Simulation summary

cubic Mo (No. 229), Ta_Mo + N_i defect complex, separated by 2.19 Å, 4 host atoms adjacent to both, 5 Mo around N, 108-site supercell; PBEsol on rescaled r2SCAN geometries (remark: not checked against measurements); binding energy (positive if they attract): 0.237 eV
hexagonal Ru (No. 194), Mo_Ru + N_i defect complex, supercell size: 96 sites; PBEsol on rescaled r2SCAN geometries (remark: not checked against measurements); binding energy (of the most stable configuration found, positive if they attract): 0.416 eV